Calculated properties

Crystal, Case, Functional, Remark, "Log10 of the rate constant in cm³ molecule⁻¹ s⁻¹ (100 °C, high-pressure limit)", "Log10 of the rate constant in cm³ molecule⁻¹ s⁻¹ (200 °C, high-pressure limit)", "Log10 of the rate constant in cm³ molecule⁻¹ s⁻¹ (300 °C, high-pressure limit)", "Log10 of the rate constant in cm³ molecule⁻¹ s⁻¹ (400 °C, high-pressure limit)"
gas-phase abstraction Ni(tmeda)Cl2 + CH3 → Ni(CH3N(CH2)CH2CH2N(CH3)CH3)Cl2 + CH4, tmeda: tetramethylethylenediamine, transition-state theory with Eckart tunneling on r2SCAN-D4//ωB97X-D3(BJ), not checked against measurements; spin-contaminated, -21.8, -20.3, -19.3, -18.5
gas-phase insertion pathway from ZrF₄ + SiH₂ to Zr(SiH₂F)F₃, -, transition-state theory with Eckart tunneling on ωB97M-V//ωB97X-D3(BJ), "this method missed its lab check on rates; in ωB97M-V at 300 °C it's limited by collisions, so only an upper bound; overstated, as the saddle lies below the reactants; may be far slower at low pressure", -9.4, -9.3, -9.3, -9.2
gas-phase oxidative addition of HCl to Rh(CH₂CHCH₂)(CO)₂ to form RhH(CH₂CHCH₂)Cl(CO)₂, -, transition-state theory with Eckart tunneling on PW6B95-D3(BJ)//ωB97X-D3(BJ), the same calculation in ωB97M-V missed its lab check on rates; may be far slower at low pressure, -22.1, -20.2, -19.0, -18.1
the gas-phase reaction Si(CH3)3(OCH3) + C6H5OH → Si(CH3)3(OC6H5) + CH3OH, "second reactant: a molecular model of a phenolic hydroxyl; surface modeled: an oxidised carbon mask, or a resist", transition-state theory with Eckart tunneling on ωB97M-V//ωB97X-D3(BJ), not checked against measurements, -32.1, -28.8, -26.6, -25.1